First-principles data

compound	system	method	remark	q(EF = E_VBM), a-InGaZn4O7 [e]	stable charge state with the Fermi level at the conduction band minimum of a-InGaZn4O7 [e]
near-interfacial V_O defect with one H atom added, a-Al2O3 on a-InGaZn4O7	2.2 Å into the amorphous InGaZn4O7 from interface 1	DFT (r2SCAN)	one site in one model; shallow levels aren't counted; the passivant doesn't stay bonded at the defect; includes a wider rearrangement of the stack; its depth differs with its charge	3	1
V_O defect in the interface region of a-HfO2 on a-InGaZn4O7	2.7 Å into the amorphous InGaZn4O7 from interface 1, at a site bonded to 1 Ga + 3 Zn	TASK	one site in one model; shallow levels aren't counted; includes a wider rearrangement of the stack; a lower structure may be missing	2	0.00